Calculated properties

Compound, Case, Functional, Remark, Mean energy of the second-lowest Zr d level in the conduction band above the valence band edge [eV], "Lower band edge of the next-to-lowest Zr d level inside the conduction band, above EV [eV]", Highest energy of the second Zr d-like level from the bottom in the conduction band above the top of the valence band [eV], Occupancy of the next-lowest Zr d level in the conduction band [%], Second-lowest Zr d conduction-band level weight on Zr [%]
"MgZnO2 (Pmc2₁) with Zr replacing 3.12% of the Mg atoms, a dopant density of 6.6×10²⁰ cm⁻³", "ordered alloy, periodic array of neutral dopants, at the undoped r2SCAN lattice, no spin-orbit coupling", DFT (r2SCAN), not checked against measurements, 5.53, 5.32, 6.19, 0.0, 36